Calculated properties

Task: estimate the the study of adsorption in HSE06 (starting from r2SCAN's structures) result for CuZn2AlSe4(102) (I-42m, #121) (remark: at this coverage).
Answer: Ead of H using HSE06 0.71 eV

Q: What does the study of doping limits (r2SCAN+rVV10, against HSE06's band edges) give for Zn2SnSiN4 (Pmn21)?
A: The n-type pinning energy below the CBM is 0.175 eV and the p-type Fermi-level pinning energy above the valence-band maximum is 0.81 eV.

Q: What does G0W0@r2SCAN give for YGaSe3 (Cmc21)?
A: The bandgap calculated with G0W0 is 2.61 eV.

Task: estimate the hybrid DFT (HSE06) result for Li2BeSiO4 (Pc).
Answer: computed Eg^dir 8.32 eV, calculated density 2.72 g/cm3 and energy above the lowest-energy combination of other phases -34 meV per atom
Experimentally, it has a density of 2.69 g/cm³ (liberite).

Q: What does DFT (r2SCAN) give for Mg2IrGa3(11-20) (P6_3/mmc, #194)?
A: The surface energy per unit area is 0.98 J m-2.

Task: estimate the hybrid DFT (HSE06) result for BaAg2SnS4 (I222, #23).
Answer: computed E_gap 1.39 eV
In the lab, it shows a band gap of 1.77 eV (orthorhombic, single crystal).

Q: What does an independent-particle absorption spectrum (r2SCAN+rVV10, shifted to HSE06's gap) give for LiMgGaF6 (P4_2nm, #102) (gap: HSE06, wavelength: 589, thickness: 500)?
A: The computed blueshift of the optical absorption onset from the electronic band gap is 0.36 eV, the n at 589 nm is 1.42 and the birefringence value (Δn) at λ = 589 nm is 0.019.

Q: What does HSE06 with spin-orbit coupling give for PtGeS (Pca2_1, #29)?
A: The computed E_gap is 1.44 eV.